The reaction OH* + EtSH → SEt* + H2O (surface group's replacement) on hydroxylated hexagonal La2O3(0001) at a coverage of 10.0 OH per nm² (1.20 nm² cell) was studied in r2SCAN+rVV10 (remark: the product isn't quite the equation's), where its length of the new La-S bond in the product equals 3.18 Å and its length of the new H-O bond in the product equals 0.97 Å.
Within PBEsol (partly with r2SCAN force constants) + T-matrix and Boltzmann transport, As on Zn's site in ZnInGaO4 in R3m (ordered model, charge +3, no free-carrier scattering, 1e20 defects/cm³, 300 K, relaxation-time approximation) (remark: the same calculation in r2SCAN missed its lab check on dopants that give free carriers; the defect's scattering is probably a little low; the real, disordered material conducts heat much less well) is found to have a phonon frequency (below which 50% of the heat is carried) of 1.3 THz and a phonon mean free path (below which 50% of the heat is carried) of 310 nm.
antipolar orthorhombic (Pbca) HfO2 (clamped to the polar phase's (111) plane at -3% biaxial strain, in its own lowest orientation) was studied in r2SCAN+rVV10, where its volume per cation site equals 31.79 Å³ and its mean in-plane stress (positive if tensile) equals -13.7 GPa.
Within harmonic transition-state theory on r2SCAN+rVV10//rev-vdW-DF2, the reaction 2 NH2* → NH3* + NH* on Mo/N-terminated β-Mo2N(001) (remark: the same calculation in rev-vdW-DF2 missed its lab check on barriers; the barrier may be too low, as DFT didn't follow the whole path) is found to have a log10 of the forward rate constant in s⁻¹ (200 °C, per site at unit coverages) of 6.6, a log10 of the forward rate constant in s⁻¹ (300 °C, per site at unit coverages) of 7.7 and a log10 of the forward rate constant in s⁻¹ (400 °C, per site at unit coverages) of 8.5.
Within r2SCAN-D4//ωB97X-D3(BJ), the gas-phase ion-pair formation e⁻ + Mo(CO)(PMe3) → Mo(PMe3)⁻ + CO⁺ + e⁻ (remark: not checked against measurements) is found to have a thermochemical threshold energy at 0 K of 15.65 eV.
An As-for-Mo substitution in 2H-MoSe2 was studied in HSE (remark: a charge may not be stable; a further charge may be stable; this method missed its lab check), where its highest stable charge equals 1 e and its lowest stable charge equals -1 e.
Within r2SCAN+rVV10, a gain peak (mostly the antisymmetric deformation of CH3 bonded to Si; the lower in wavenumber of 2 such) in the infrared difference spectrum (after less before, reacting groups only, field normal to the surface, 20 cm-1 line width) of the step O-H* + SiMe3Cl → O-SiMe3* + HCl on (0001)-oriented α-Al2O3 with a hydroxylated surface (15.3 bridging OH sites/nm²) (1.4 nm² cell) (remark: such values missed their lab check in r2SCAN+rVV10; the product may have lower forms) is found to have a harmonic wavenumber of 1436 cm-1.
Within rev-vdW-DF2 with HSE06 band edges, a Si-for-Ga substitution in zinc-blende GaAs (with the pure elements as reservoirs) (remark: not checked against measurements) is found to have a formation energy with Fermi level in mid gap of 0.84 eV and a most stable charge with Fermi level in mid gap of 1 e.
Within HSE06 (relaxed in HSE06), F on O's site in amorphous In-Ga-Zn oxide (In:Ga:Zn = 2:3:1) (at an O site originally bonded to Ga at 1.86 Å, Ga at 1.87 Å, In at 2.30 Å) (remark: a learned potential made the glass; not checked against measurements; one site in one model) is found to have a reaction energy of filling the O vacancy (negative if favourable) (from ½F2, charge 0 when empty and +1 when filled, Fermi level at the conduction band minimum) of -4.43 eV and a reaction energy of filling the O vacancy (negative if favourable) (from ½F2, charge +2 when empty and +1 when filled, Fermi level at the conduction band minimum) of -4.67 eV.
Within harmonic transition-state theory on optB88-vdW//rev-vdW-DF2, CH2CHOH* → CH2COH* + H* on Ir(111) (remark: the same calculation in rev-vdW-DF2 missed its lab check on barriers) is found to have a log10 of the forward rate constant in s⁻¹ (200 °C) of 9.3, a log10 of the forward rate constant in s⁻¹ (300 °C) of 10.0, a log10 of the forward rate constant in s⁻¹ (400 °C) of 10.5, a log10 of the backward rate constant in s⁻¹ (300 °C, per site at unit coverages) of 5.3 and a log10 of the reaction probability per collision from the gas (300 °C) of 0.0.
Within r²SCAN, heavily doped InAs (F-43m) with 3.12% substitution of As by O ([O] = 5.6×10²⁰ cm⁻³) (periodic array of neutral dopants, at the undoped r2SCAN+rVV10 lattice, no spin-orbit coupling) (remark: not checked against measurements; its carriers are neither clearly free nor bound) is found to have a shift of the valence band edge on doping (aligned at the host's cores) of -0.064 eV, a spectral weight kept by the valence band edge of 92 % and a share of the valence band edge on O of 1.0 %.
A Sn-for-Te substitution in sphalerite ZnTe (with the pure elements as reservoirs) was studied in r2SCAN+rVV10 with HSE06 band edges (remark: not checked against measurements), where its formation energy with Fermi level in mid gap equals 2.81 eV and its most stable charge with Fermi level in mid gap equals -1 e.